DFT results

AuPb3/GaAs(100) contact / r2SCAN / interface energy 0.58 J/m²
NiSi(001)/Cs2PtC2(10-10) junction / r2SCAN+rVV10 / shortest distance across 2.32 Å / interface dipole 3.01 eV